| crystal | space group | case | functional | remark | electron work function [eV] |
|---|---|---|---|---|---|
| Ta5NbC3N3(010) surface | Amm2, No. 38 | 9.1 Å film | DFT-r2SCAN | - | 4.38 |
| NiSn(010) surface | Pnma, No. 62 | 9.5 Å film | r2SCAN+rVV10 | - | 4.68 |
| NbMoS4 | Pmma, No. 51 | two-dimensional crystal, 1 layer | PBE+D3(BJ) | - | 5.96 |
| Sn3SSe5 | - | Sb substituting for Se (site 3 of 5) in a sheet, 1 in 15 | DFT-PBEsol | doubtful | 5.36 |